- amorphous InGaZnO$_4$ generated with a cooling rate of 3 K/ps, In atom (bonded to 6 O and 1 H; to 6 O without the defect; 1.98 Å from the defect) at interstitial H (charge -1; as H on metal; nearest metals Zn at 1.8 Å, In at 2.0 Å, Zn at 2.1 Å, Ga at 3.1 Å and Ga at 3.4 Å): r2SCAN (remark: not checked against measurements; a learned potential made the glass; usually not the lowest form at this charge; includes a lasting rearrangement of the glass; without the cell's charged background, about 0.2 eV higher per unit of positive charge; with the core hole its sign may differ) In 1s BE shift (initial state only) vs. mean In BE of the defect-free film 0.37 eV, initial-state ΔBE(In 1s) vs. the same atom without the defect 0.14 eV